Relaxed structures from a DFT study of the reaction O-H* + TiCl4 → O-TiCl3* + HCl (first ligand exchange) on hydroxylated MgO(111), with 13.1 bridging OH per nm²

They can include metastable forms and reference structures, such as a clean host or a free molecule. Learned potentials proposed many of the starting structures, and made any amorphous part.

A slab (Cl3H23Mg36O48Ti), relaxed in r2SCAN+rVV10 with the first 36 atoms held:
111
Lattice="10.2758 0 0 -5.1379 8.8991 0 0 0 27.5" pbc="T T F"
H 0.854 1.482 6
H 5.992 1.482 6
H 3.423 2.966 6
H 8.561 2.966 6
H 0.854 4.449 6
H 5.992 4.449 6
H -1.714 5.932 6
H 3.423 5.932 6
H 0.854 7.415 6
H 5.992 7.415 6
H -1.715 8.898 6
H 3.424 8.898 6
O 0.855 1.48 6.954
O 5.993 1.48 6.954
O 3.424 2.963 6.954
O 8.562 2.963 6.954
O 0.855 4.446 6.954
O 5.993 4.446 6.954
O -1.714 5.929 6.954
O 3.424 5.929 6.954
O 0.855 7.412 6.954
O 5.993 7.412 6.954
O -1.714 8.896 6.954
O 3.424 8.896 6.954
Mg 2.567 1.48 8.017
Mg 7.705 1.48 8.017
Mg -0.002 2.963 8.017
Mg 5.136 2.963 8.017
Mg 2.567 4.446 8.017
Mg 7.705 4.446 8.017
Mg -0.002 5.93 8.017
Mg 5.136 5.93 8.017
Mg -2.57 7.413 8.017
Mg 2.567 7.413 8.017
Mg -0.002 8.896 8.017
Mg 5.136 8.896 8.017
O 4.279 1.478 9.236
O 9.418 1.48 9.231
O 1.712 2.963 9.235
O 6.85 2.963 9.235
O -0.859 4.449 9.236
O 4.281 4.446 9.231
O 1.713 5.932 9.236
O 6.848 5.93 9.239
O -0.859 7.413 9.233
O 4.28 7.413 9.237
O -3.428 8.896 9.239
O 1.712 8.894 9.236
Mg 8.567 0 10.432
Mg 5.986 1.489 10.443
Mg 3.422 2.956 10.447
Mg 8.559 2.97 10.448
Mg 0.848 4.438 10.442
Mg 3.429 5.927 10.432
Mg 0.848 7.413 10.438
Mg 0.858 1.477 10.453
Mg 5.996 4.449 10.453
Mg -1.717 5.934 10.463
Mg -4.272 7.413 10.456
Mg -1.717 8.892 10.463
O 7.714 1.474 11.648
O -0.006 2.961 11.647
O 5.132 2.966 11.648
O 2.576 4.453 11.648
O 10.258 0.004 11.664
O 2.564 1.478 11.67
O 7.702 4.449 11.67
O 0.006 5.943 11.655
O 5.12 5.923 11.664
O -2.567 7.413 11.668
O 2.579 7.413 11.68
O 0.006 8.884 11.655
Mg 6.833 0.045 12.813
Mg 9.405 1.496 12.843
Mg 4.268 4.431 12.843
Mg 1.695 5.882 12.811
Mg 4.307 7.413 12.834
Mg 4.272 1.491 12.908
Mg 1.689 2.942 12.903
Mg 6.827 2.986 12.905
Mg -0.866 4.435 12.907
Mg -3.409 5.942 12.928
Mg -0.822 7.413 12.912
Mg -3.409 8.884 12.928
O 5.991 1.486 13.887
O 8.542 2.93 13.934
O 3.404 2.998 13.934
O 0.853 4.441 13.886
O 5.968 7.413 13.917
O 0.794 1.443 13.951
O 5.931 4.485 13.952
O -1.675 5.938 13.95
O 1.045 7.413 14.048
O -1.674 8.888 13.951
O 3.337 6.049 14.102
O 3.338 8.777 14.102
H 9.064 0.178 14.809
H 6.054 1.342 14.837
H 0.915 4.585 14.836
H 3.929 5.751 14.807
H 0.872 1.515 14.902
H 8.558 2.922 14.891
H 3.417 3.006 14.89
H 6.008 4.414 14.903
H -1.606 5.955 14.905
H 5.815 7.414 14.869
H -1.602 8.869 14.905
Ti 2.21 7.412 15.375
Cl 4.35 7.41 16.585
Cl 6.549 0.221 16.671
Cl 1.407 5.705 16.67
